Computed values

r²SCAN run on titanium nitride, palladium substitutional on titanium (Pd_Ti), 6.25% Pd finished: average DOS within approximately ±0.4 eV of the Fermi level = 0.471 states/eV per atom